compound	case	method	remark	reaction energy of the ligand's uptake [eV]
fluorinated (-111) facet of m-HfO2 carrying 18.3 F per square nanometre	reaction Hf(HCOO)* + F* + HCOOH(g) → Hf(HCOO)2* + HF(g) at a top Hf atom (originally bonded to already come out onto the surface, 6.3 Å from its site, and has 6 F), reconstructed surface, 1.31 nm² cell	HSE06-D3(BJ)//r2SCAN+rVV10	not checked against measurements; the surface has many rebuilt forms, and lower ones may exist; the surface is metastable, as it has a lower form	-0.64